{"formula": "C6H14P4O4Te2", "sg": "P-1", "case": "under biaxial strain of +2.4% in the (001) plane, other dimensions fixed", "xc": "rVV10", "calculated minimum direct band gap [eV]": 0.678}
{"formula": "Nb2Al", "sg": "I4/mmm", "xc": "r2SCAN meta-GGA", "θD from elastic constants [K]": 344.7}
{"formula": "BaLi2HfSe4", "sg": "I-42m", "xc": "DFT (PBEsol)", "polycrystalline transverse sound velocity [km s⁻¹]": 1.607, "θD from elastic constants [K]": 180.7}
{"formula": "Pd5Ni4", "sg": "I4/mmm", "xc": "r2SCAN meta-GGA", "magnetic moment per atom [μB per atom]": 0.6}
{"formula": "NaIF6", "sg": "R-3m", "xc": "DFT (PBEsol)", "remark": "doubtful", "harmonic average of the effective mass of holes over crystal directions [m₀]": 3.861}
{"formula": "Ta2VFe3", "sg": "R-3m", "case": "ε_biax = +1.5% in the (0001) plane", "xc": "DFT (PBEsol)", "remark": "doubtful", "magnetocrystalline anisotropy energy (positive for an easy axis) [meV/atom]": 0.191, "magnetocrystalline anisotropy energy per unit volume (positive values favor an easy axis) [MJ/m³]": 2.343}
{"formula": "Ca2AsH", "sg": "P4/nmm", "xc": "HSE06 hybrid DFT", "calculated band gap [eV]": 1.5}
{"formula": "RhCo3Ni2Pt6", "sg": "I4/mmm", "xc": "DFT-LDA", "density of electronic states g(E) within roughly 0.4 eV on either side of the Fermi level [states/eV per atom]": 1.425, "near-EF spin polarization [%]": -33.37, "maximum site-projected spin moment [μ_B]": 1.739}
{"formula": "Sc2H2FBr3", "sg": "P3m1", "case": "sheared by +4.5% between the [11-20] and [0001] axes", "xc": "PET-MAD-S 1.6+D3(BJ) (machine-learned potential)", "strain energy [meV/atom]": 0.942, "shear stress τ [GPa]": 0.407}
{"formula": "γ-Nb4N3", "sg": "I4/mmm", "case": "[110] axis strained uniaxially by +1.5%", "xc": "PET-OMat-S (machine-learned potential)", "strain energy [meV/atom]": 2.433, "uniaxial stress (+ tensile, − compressive) [GPa]": 4.084}
{"formula": "YbI2 (ytterbium diiodide)", "sg": "Pnma", "case": "at the lattice parameters of EuI2", "xc": "PBEsol+U", "remark": "4f levels left out", "calculated minimum direct band gap [eV]": 3.321}
{"formula": "In2PbC", "sg": "P63/mmc", "xc": "r2SCAN meta-GGA", "bulk modulus K [GPa]": 65}